DFT results

We ran DFT (r2SCAN) on a Ga atom (neighbours O at 1.85, 1.85, 1.90 and 1.90 Å; nearest metal Zn at 2.87 Å; 2.46 Å from the defect) at interstitial H (charge +1; as a hydroxyl; nearest metals Zn at 2.3 Å, Zn at 2.4 Å, Ga at 2.5 Å, Ga at 2.8 Å and In at 3.2 Å) in InGaZnO₄ quenched into the amorphous state at 270 K ps⁻¹ (remark: not checked against measurements; a learned potential made the glass; without the cell's charged background, about 0.2 eV higher per unit of positive charge; with the core hole its sign may differ) and found that its initial-state Ga 1s binding-energy shift (relative to its element's mean in the defect-free film) is 0.71 eV and its initial-state Ga 1s binding-energy shift (relative to the same atom without the defect) is 0.67 eV.

When AlMe2Cl adsorbed on α-cristobalite SiO2(101) with 4.9 Cl per nm² (coverage 0.61 per nm², intact) is calculated with r²SCAN+rVV10 (remark: at best metastable, as a reacted form is lower in r2SCAN+rVV10), the deformation energy of the surface is 0.08 eV, the deformation energy of the adsorbate is 0.07 eV, the interaction energy of the deformed adsorbate and surface is -0.64 eV and the nonlocal dispersion term of the adsorption energy is -0.28 eV.